Crystal	System	Theory	Remark	Hf 4f7/2 photoelectron peak position on a vacuum-referenced binding-energy scale calibrated with one experimental line [eV]
chlorinated monoclinic HfO2(-111), with 2.3 terminal Cl and 6.9 bridging Cl per nm²	surface Hf atom (bonded to 4 O and 3 Cl; 2.1 Å below the surface's top heavy atom; one of 3 alike)	r2SCAN ΔSCF on r2SCAN+rVV10 geometries	its lab check passed, but had no case like this; its calibration, in a metal, may not carry over; less sure for a transition metal in a compound	23.29